Calculated properties

HCl-induced splitting of GaCl2(H2O)-SbH2 (GaSb model cluster) at its Ga–Sb bond under aqueous conditions, 3 more waters included explicitly, 1 mol dm⁻³ etchant with its components already associated, metal first takes up the new ligand | LC-ωPBE-D3(BJ)/SMD//B3LYP-D4 (remark: this method missed its lab check; the vibrations don't confirm a saddle; includes the metal's uptake of water; the metal may hold too few waters) | ΔG(separated reactants → Ga-Sb cleavage TS3) at 25 °C: 28.7 kJ mol⁻¹
HfSiO4 (I41/amd), Al on Si's site next to P on Si's site, charge -1, spin 1/2, about C1 symmetry, nucleus: P with 4 O at 1.60 to 1.69 Å, part of the defect and with the most spin | r²SCAN on HSE06 geometries (remark: this charge is never the stable one; the isotropic part lacks core polarization) | isotropic component of the phosphorus-31 hyperfine tensor: 2918 MHz | ³¹P dipolar HFC A_dip (A∥ = A_iso + 2A_dip): 128 MHz
zinc blende AlN with Be on 12.5% of the cation sites and Hf on 12.5% of the cation sites, stress-free, one quasi-random Al36Be6Hf6N48 cell | DFT-LDA (remark: not checked against measurements) | total energy relative to the wurtzite structure: 42.5 meV per formula unit
OCCHCO(ads) → CHCO(ads) + CO(ads) on Rh(100) | RPBE//rev-vdW-DF2 (remark: not checked against measurements) | surface reaction energy ΔE, each adsorbate in its own cell: -1.18 eV
amorphous In-Ga oxide (In:Ga = 1:2), In atom (bonded to 6 O; 2.47 Å from the defect) at interstitial H (charge -1; as a hydroxyl; nearest metals In at 2.5 Å, In at 2.5 Å, In at 2.5 Å, Ga at 2.9 Å and Ga at 3.1 Å) | r2SCAN meta-GGA (remark: such values missed their lab check, which had only other elements; a learned potential made the glass; metals trap two of the electrons, and in HSE06 such forms are almost never as stable as charge +1; includes a lasting rearrangement of the glass) | ¹¹⁵In quadrupolar coupling constant C_Q: 176 MHz | η (EFG): 0.88
(10-10) surface of LaCl3, reaction La* + 3 Cl* + H2O(g) → La vacancy + LaCl2(OH)(g) + HCl(g) at a top La atom (originally bonded to 8 Cl), 1.96 nm² slab cell | r²SCAN+rVV10 (remark: this method missed its lab check on which materials etch) | overall reaction energy, normalized per atom removed: 5.47 eV
a-In–Ga–Zn–O with cation ratio In:Ga:Zn = 5:1:6, O atom (neighbours Zn at 1.94 Å (which has 4 O), Zn at 1.94 Å (4 O), In at 2.14 Å (6 O); 3.61 Å from the defect) at an O vacancy (charge 0; the missing O was bonded to 1 In and 3 Zn; nearest metals In at 1.8 Å, Zn at 1.9 Å, Zn at 2.1 Å, Zn at 2.7 Å and Zn at 3.7 Å), 1 eV broadening, energies calibrated against the measured ZnO peak | r²SCAN with a full core hole (remark: not checked against measurements; a learned potential made the glass) | O K-edge absorption intensity at the top of peak 1 of 4 (as a cross section): 0.97 Mb | maximum cross-section σ_max of O K-edge absorption peak 2 of 4: 0.68 Mb | maximum cross-section of the 3rd of 4 peaks in the O K-edge absorption spectrum: 0.42 Mb | O K-edge XAS intensity at the top of peak 4 of 4 (as a cross section): 0.46 Mb
reaction HI* → H* + I* on Ru(0001) precovered with 2.9 tmm per nm², 1.02 nm² cell, tmm: trimethylenemethane | r²SCAN+rVV10//rev-vdW-DF2 (remark: the same calculation in rev-vdW-DF2 missed its lab check on clean surfaces' barriers) | E_TS − E_IS, with the adsorbed reactant as initial state: 0.09 eV | activation energy of the reverse reaction from the separately adsorbed products: 2.71 eV
bare Mo(110), band of the umbrella of CH3 bonded to N (2 modes per cell) at the reacting site before the step NMe2* + H* → HNMe2 (earlier: HNMe2 dissociates at a bond to H), 1.1 nm² cell | rev-vdW-DF2 (remark: such values missed their lab check in r2SCAN+rVV10) | intensity-weighted mean harmonic frequency: 1404 1/cm
amorphous indium-zinc oxide (1:5 In:Zn), Zn atom (bonded to 4 O; 3.73 Å from the defect) at interstitial H (charge -1; as H on metal; nearest metals Zn at 1.6 Å, Zn at 1.8 Å, Zn at 2.2 Å, Zn at 3.3 Å and Zn at 3.3 Å) | HSE06 on r²SCAN geometries (remark: such values missed their lab check; a learned potential made the glass; usually not the lowest form at this charge; includes a lasting rearrangement of the glass; the sign means little, as η is near 1) | nuclear quadrupole coupling constant C_Q of ⁶⁷Zn: -18.8 MHz
monoclinic ZrO2 (P21/c), Cl on O's site next to Mg on Zr's site, charge 0, spin 1/2, on the O site with 3 Zr at a mean 2.09 Å, about C1 symmetry, nucleus: Zr with 7 O at 2.09 to 2.21 Å and 1 Cl at 3.26 Å, 2.14 Å from the atom with the most spin | r²SCAN on HSE06 geometries (remark: this charge is never the stable one; the isotropic part lacks core polarization; in a test radical the isotropic part was over 25% off the all-electron value) | anisotropic component (A∥ − A_iso)/2 of the ⁹¹Zr hyperfine tensor: -0.58 MHz
an O vacancy with added NH near the interface of amorphous Al2O3 on amorphous SiO2, 1.2 Å into the amorphous Al2O3 from interface 1 | HSE06 hybrid DFT (remark: one site in one model; a nearby site is lower; a lower state of another sort isn't counted; includes a wider rearrangement of the stack; a lower structure may be missing; the passivant doesn't stay bonded at the defect; not checked against measurements) | free-radical NH binding energy (positive for binding), total charge +2 unchanged: 2.09 eV
oxygen vacancy in 4:1:1 amorphous In-Ga-Sn oxide (In:Ga:Sn cation ratio), average of 4 O sites with 3 nearest-neighbor In | HSE06 hybrid DFT (remark: a learned potential made the glass; not checked against measurements; the RPA puts such levels lower in energy; leaves out sites that trap nothing; some of its traps are shallow in r2SCAN, and may ionise in a larger cell) | (0/2+) transition level below the conduction band: -0.64 eV | trap depth of ε(+2/0) below the CBM, no hop between the two charge states: -0.51 eV
the reactant complex of the gas-phase protolysis RuO(NH2)2F2 + NH3 → RuO(NH2)3F + HF, singlet | ωB97X-D3(BJ) | entropy relative to the separated reactants at 298 K and 1 bar: -109.5 J/(mol K) | Hirshfeld partial charge summed over the first reactant's atoms: -0.07 e
GaN(10-10) whose top Ga and N atoms carry one OH and one H respectively, after Cl has displaced 4.1 OH per nm², reaction OH(surface) + 1/2 Cl2(g) → Cl(surface) + 1/2 O2(g) + 1/2 H2(g), 0.99 nm² slab cell | r²SCAN+rVV10 (remark: not checked against measurements) | cumulative average reaction energy up to this coverage, starting from zero: 1.03 eV
amorphous indium-zinc oxide (1:2 In:Zn), O atom (bonded to 1 In and 2 Zn; 2.61 Å from the defect) at interstitial H (charge -1; as H on metal; nearest metals Zn at 1.6 Å, In at 2.2 Å, Zn at 2.4 Å, Zn at 3.1 Å and In at 3.3 Å) | HSE06 on r²SCAN geometries (remark: such values missed their lab check; a learned potential made the glass; usually not the lowest form at this charge) | ¹⁷O NMR quadrupolar coupling parameter C_Q: 4.06 MHz
interstitial O near the interface of SiO2 on the polar faces of 4H-SiC, 0.6 Å into the amorphous SiO2 from interface 2, the C face, (000-1), of 4H-SiC against SiO2, bonded to 1 C + 2 Si at charge +2, bonded to 2 Si at charge -2 | TASK (remark: one site in one model; the same calculation in HSE06 missed its lab check) | effective U for charge state 0: 3.83 eV | effective U for charge state -1: -0.13 eV
2H-aluminium nitride, substitutional As impurity at the Al site (AsAl), total magnetization (μB): 1 for q = -1, 0 for q = -2 | HISS (remark: one charge is never the lowest (negative U)) | total mass-weighted distortion ΔQ (-1/-2): 1.85 amu^½ Å | maximum atomic displacement between charge states -1 and -2: 0.23 Å
amorphous In-Ga-Zn oxide (In:Ga:Zn = 1:3:6), Zn atom (bonded to 4 O; 3.08 Å from the defect) at interstitial H (charge -1; as H on metal; nearest metals Zn at 1.7 Å, Ga at 1.7 Å, Zn at 2.5 Å, Zn at 2.9 Å and Zn at 3.1 Å) | r2SCAN meta-GGA (remark: such values missed their lab check; a learned potential made the glass; usually not the lowest form at this charge) | nuclear quadrupole coupling constant C_Q of ⁶⁷Zn: -7.2 MHz | η (EFG): 0.72
4H-carborundum, O–Ti defect pair (O_i–Ti_Si), 4H polytype, charge -1, spin 1/2, on the quasi-cubic site of Si, about Cs symmetry, nucleus: O with 1 C at 1.40 Å, 1 Si at 1.62 Å and 1 Ti at 1.95 Å, part of the defect, 1.95 Å from the atom with the most spin | HSE06 hybrid DFT (remark: this charge is never the stable one; sensitive to the k-mesh) | isotropic part of the ¹⁷O hyperfine tensor: -20.9 MHz | ¹⁷O dipolar hyperfine coupling T (A∥ = a_iso + 2T): -0.86 MHz | e²qQ/h for ¹⁷O: -7.13 MHz | quadrupole asymmetry parameter: 0.77 | local spin population from Voronoi analysis: 0.007 electrons | l = 0 projected spin population in the atom's PAW sphere: 0.002 electrons
ditantalum silicide (I4/mcm), freestanding 1.17 nm thick membrane with (101) surface orientation, made, 18 atomic layers, Ta termination top and bottom, bulk-truncated d_12(Ta–Si) = 0.34 Å | PBEsol on rescaled r²SCAN geometries (remark: not checked against measurements) | formation energy per atom relative to the parent bulk crystal at 0 K: 0.483 eV/atom | (E − E_bulk)/A at 0 K (A the nominal surface area): 2.85 J m-2
titanium monosilicide (Pnma), substitutional Ir impurity at the Si site (IrSi), rich limits from the elemental reference phases or the onset of spontaneous vacancy formation, neglecting secondary compound phases | RPBE on r²SCAN geometries (remark: not checked against measurements) | dissolution energy of Ir from bulk Ir (Ti-rich): -0.82 eV | dissolution energy of Ir from bulk Ir (Si-rich): 0.66 eV
In2/Pt(111), lowest-energy structure found, unreacted with the surface | RPBE (remark: the same calculation in r2SCAN+rVV10 missed its lab check) | energy released per atom when isolated adatoms aggregate into the cluster (positive if exothermic): -0.07 eV | energy required to detach a single atom from the cluster onto the bare surface as an isolated adatom: -0.13 eV | cohesive energy per atom of the adsorbed cluster, including its bonding to the surface, vs. free atoms (positive = bound): 3.19 eV
lone Hf adatom on stepped Pd(111) at the B step (triangular microfacet) | GGA-PBEsol (remark: the adatom is metastable, as it's lower once it enters or rearranges the surface; the program warned about an electronic state) | distance to the closest Pd atom at the foot of the step: 2.48 Å | AIM atomic charge at the step's foot: 1.50 e | absolute Hirshfeld spin magnetic moment at the base of the step: 0.00 μB